orthorhombic Co2Si in Pnma, random distribution of silicon vacancies, 12.0 per 100 lattice sites, or 36% of the Si sites, begun with parallel moments, atoms at rest, averaged over directions / PBEsol + Kubo-Greenwood (remark: may be somewhat high, as the method gives the perfect crystal a resistivity too; unreliable and perhaps mostly an artifact, as the method gives even the perfect crystal a sizable resistivity; the host has few or slow carriers, so it may be off severalfold; any ferromagnetism of this host is weak, and may not be real; the lattice partly rebuilt itself on relaxing; a cell changed shape, which a film might not allow; not fully relaxed) / spin-up residual resistivity (spin parallel to the initial moments) 200 μΩ cm / spin-down residual resistivity (spin antiparallel to the initial moments) 310 μΩ cm
cubic Ni3Al in Pm-3m, anti-site disordering, long-range order parameter 0.74, where 1 is ordered and 0 random, begun with parallel moments, atoms at rest, averaged over directions / LDA + Kubo-Greenwood on PBEsol geometries (remark: not checked against measurements; spin-orbit coupling, which is left out, would probably raise it; functionals differ widely on it; any ferromagnetism of this host is weak, and may not be real) / spin-up residual resistivity (spin parallel to the initial moments) 140 μΩ cm / spin-down residual resistivity (spin antiparallel to the initial moments) 160 μΩ cm
cubic CoSi in P2_13, randomly located nitrogen interstitial defects (N_i), 12.0 per 100 lattice sites, begun with parallel moments, atoms at rest, averaged over directions / PBEsol + Kubo-Greenwood (remark: not checked against measurements; unreliable and perhaps mostly an artifact, as the method gives even the perfect crystal a sizable resistivity; the host has few or slow carriers, so it may be off severalfold; not fully relaxed) / spin-up residual resistivity (spin parallel to the initial moments) 680 μΩ cm / spin-down residual resistivity (spin antiparallel to the initial moments) 690 μΩ cm